Calculated properties

Calculations on Ge$_2$OF$_5$ [C2/m, no. 12] with GGA-PBEsol yield a conduction-band effective mass of 0.56 m_0. Calculations on ordered PbS$_{0.375}$Se$_{0.625}$ [C2/m, no. 12] with GGA-PBE (remark: doubtful) yield a conduction-band effective mass of 0.14 m_0. Calculations on paraelectric SbSI [Pnma, no. 62] with rev-vdW-DF2 yield a conduction-band effective mass of 0.32 m_0. Calculations on ordered Cd$_{0.5}$Zn$_{0.5}$Te [P$\bar{4}$m2, no. 115] (-1% biaxial strain in the (001) plane) with GGA-PBE yield a conduction-band effective mass of 0.06 m_0.